Calculated properties

L12 MgAg3 (Pm-3m), (111) surface, 9.4 Å film by WC (remark: doubtful) => N(E) within ~0.2 eV of EF 0.352 states/eV per atom
W2MoS3Se3 (Cm) by PBE+D3(BJ) => formation energy from the elements -0.78 eV/atom
orthorhombic Ru3Ni(110) (No. 36), 13.5 Å thick film by PBE => work function 4.75 eV
orthorhombic silver(I) selenide(100) (No. 19), 4.5 Å thick film by PBEsol => calculated min. direct gap 1.267 eV [experimental value: bulk Ag2Se (P212121): band gap = 0.08 eV (293 K)]